Simulation summary

According to HSE06, antisite Cd on the Te sublattice in MgCd₂Te₃ (Cc) (site 4a at 0.38 0.42 0.13) (remark: further charges may be stable) has an ε(2+/0) − E_v of 1.20 eV and an E_c − ε(2+/0) of 0.95 eV.